Calculated properties

## the aqueous cleavage of the Si-N bond of Si(OH)F2-NHSiH3 (a cluster model of silicon nitride) by HF, 3 further explicit waters, etchant at 1 mol/L, associative path
DLPNO-CCSD(T)/CBS//B3LYP-D4 plus ωB97M-V/SMD solvation results
remark: this method missed its lab check; the change with temperature is unreliable; ωB97M-V's Si-N barriers are far below those from measured etch rates
log10 of the Eyring rate per bond in s⁻¹ (80 °C, 1 mol/L of etchant): 4.7

## the aqueous cleavage of the Si-Si bond of SiH2(OH)-Si(SiH3)2GeH3 (a cluster model of SiGe) by OH⁻, 3 further explicit waters, etchant at 1 mol/L, associative path
LC-ωPBE-D3(BJ)/SMD//B3LYP-D4 results
remark: this method missed its lab check; the change with temperature is unreliable
log10 of the Eyring rate per bond in s⁻¹ (80 °C, 1 mol/L of etchant): 3.8

## water-induced Ge–H bond rupture in Ge(SiH3)2F–H, a cluster model for SiGe, in aqueous solution, 3 additional explicit water molecules, pure water, associative mechanism
ωB97M-V/C-PCM//B3LYP-D4 results
remark: this method missed its lab check; the change with temperature is unreliable; ωB97M-V's barriers for Ge and SiGe are far above those from measured etch rates
log10 of the Eyring rate per bond in s⁻¹ (80 °C, in pure water): -9.9
log10 of the Eyring rate per bond in s⁻¹ (160 °C, in pure water): -7.2

## H2SO4-aided reaction of Si(NH2)2(OH)-NHSiH3 (SiN cluster model) with liquid water to break the Si-N bond, associative route in 1 M pre-associated etchant with 3 extra explicit solvent waters
r2SCAN-D4/SMD//B3LYP-D4 results
remark: this method missed its lab check; the change with temperature is unreliable; probably overstates the barrier, as another protonated group would leave first; ωB97M-V's Si-N barriers are far below those from measured etch rates
log10 of the Eyring rate per bond in s⁻¹ (80 °C, 1 mol/L of preassociated etchant): 6.6
log10 of the Eyring rate per bond in s⁻¹ (160 °C, 1 mol/L of preassociated etchant): 7.9